Simulation summary

Measurements on NbN (phase not stated) find a formation enthalpy of -56.2 kcal/mol (298 K). Calculations on WC-type NbN with r2SCAN meta-GGA yield an E$_{form}$ of -1.33 eV/atom.
Calculations on Li$_{3}$CaTeI$_{3}$ (Pm) with r2SCAN meta-GGA yield an E$_{form}$ of -1.47 eV/atom.
With r2SCAN meta-GGA, we obtain for Y$_{6}$O$_{8}$(O$_{2}$) (C2/m) an E$_{form}$ of -3.57 eV/atom.
With r2SCAN meta-GGA, we obtain for Tl$_{4}$SiO$_{4}$ (I4$_{1}$/a) an E$_{form}$ of -1.52 eV/atom.
With r2SCAN meta-GGA, we obtain for PtHfIrO$_{6}$ (P2$_{1}$/c) an E$_{form}$ of -1.74 eV/atom.
Calculations on Sr$_{2}$As (P2$_{1}$/c) with r2SCAN+rVV10 yield an E$_{form}$ of -1.11 eV/atom.
Calculations on ScAlSiO$_{5}$ (P-1) with r2SCAN meta-GGA yield an E$_{form}$ of -3.34 eV/atom.
With r2SCAN meta-GGA, we obtain for NiZrN$_{2}$ (Cmcm) an E$_{form}$ of -1.00 eV/atom.
Calculations on BaGa$_{4}$C$_{5}$ (Cmcm) with r2SCAN+rVV10 yield an E$_{form}$ of 0.04 eV/atom.
With r2SCAN meta-GGA, we obtain for RuNb$_{2}$O$_{6}$ (Pbcn) an E$_{form}$ of -2.44 eV/atom.
Calculations on LiMg$_{8}$Mn$_{2}$ScV$_{3}$O$_{15}$ (Cm) with r2SCAN+U yield an E$_{form}$ of -2.74 eV/atom.
With r2SCAN+rVV10, we obtain for Sb$_{4}$As$_{2}$Te$_{3}$ (C2/m) an E$_{form}$ of -0.01 eV/atom.